pristine (111) facet of Rh, ordered monolayer of the carboxylic acid C8H8O2 (R-COOH → RCOO* + ½ H2, R = benzyl)
functional: rev-vdW-DF2
remark: not checked against measurements; a small difference, which magnifies errors
differential reaction energy per molecule from 3.22 to 4.02 molecules/nm² (negative = favorable): -1.4 eV
differential reaction energy per molecule from 4.02 to 4.60 molecules/nm² (negative = favorable): 0.3 eV

uncoated rutile-phase SnO2(110), ordered monolayer of the sulfonic acid C12H26O3S (R-SO3H → RSO3* + H*, R = dodecyl, H* on a surface anion)
functional: rev-vdW-DF2
remark: not checked against measurements; sensitive to the slab's thickness; a small difference, which magnifies errors; at one density or more, not every molecule is bonded to the surface
differential reaction energy per molecule from 3.11 to 4.66 molecules/nm² (negative = favorable): -1.9 eV

uncoated rutile-phase TiO2(110), ordered monolayer of the sulfonic acid C6H6O3S (R-SO3H → RSO3* + H*, R = phenyl, H* on a surface anion)
functional: r2SCAN+rVV10 on rev-vdW-DF2 geometries
remark: not checked against measurements; sensitive to the slab's thickness; a small difference, which magnifies errors
differential reaction energy per molecule from 2.61 to 3.49 molecules/nm² (negative = favorable): -1.5 eV

bare m-HfO2(-111) surface, ordered monolayer of the phosphonic acid C6H2F5O3P (R-PO(OH)2 → RPO3H* + H*, R = pentafluorophenyl, H* on a surface anion)
functional: optB88-vdW on rev-vdW-DF2 geometries
remark: not checked against measurements; a small difference, which magnifies errors; at one density or more, protons moved, so the layer isn't quite the equation's product
differential reaction energy per molecule from 2.29 to 3.44 molecules/nm² (negative = favorable): -3.1 eV